{"compound": "NbIrSi", "space_group": "Pnma, no. 62", "system": "on the lattice of ZrIrSi", "method": "WC", "density of states within about 0.4 eV of the Fermi level [states/eV per atom]": 0.491}
{"compound": "Cd2GeTe4", "space_group": "I-42m", "method": "GLLB-SC", "remark": "doubtful", "electron effective mass [electron masses]": 0.19}